{"compound": "otherwise hydrogen-saturated 2×1 silicon (001) surface", "system": "gain peak (mostly the Ge-H stretch of GeH bonded to Ge and two Si) in the infrared difference spectrum (after less before, reacting groups only, field normal to the surface, 20 cm-1 line width) of the step SnH4(g) → SnH3* + H* (at the two atoms of one dimer (bare Ge and bare Ge)), 2.4 nm² surface cell", "method": "r²SCAN+rVV10", "remark": "the product may have lower forms", "harmonic wavenumber [cm-1]": 2068}
{"compound": "clean Si0.25Ge0.75(001)-2×1", "system": "band of the Si-Si stretch of SiH3 bonded to Si (mixed with the motion of the slab's own bonds; one mode per cell) at the reacting site after the step SiH4(g) → SiH3* + H* (at the two atoms of one dimer (bare Si and bare Si)), 2.5 nm² surface cell", "method": "r²SCAN+rVV10", "remark": "the product may have lower forms", "harmonic wavenumber [cm-1]": 466}